bare Cu(111), reaction HfCl4 → HfCl3* + Cl* at a full inhibitor layer of 1,3-diisopropylimidazol-2-ylidene (bound by IiPr → IiPr*; 1.3 per nm²), 1.48 nm² cell / r2SCAN+rVV10 (remark: not checked against measurements; the top may be a constrained point on the way into the layer) / transition-state energy (relative to the separated reactants): -0.29 eV / shift of the transition-state energy by the inhibitor (inhibited less uninhibited surface, each at its best site): 0.82 eV